DFT results

[hybrid DFT (HSE06)] InK4I3Br2 (C2/m, monoclinic) (remark: doubtful: it includes the strain energy of another functional's geometry): E_mix (ref. K4InBr5 and K4InI5, both I4/m) = 7.017 meV atom⁻¹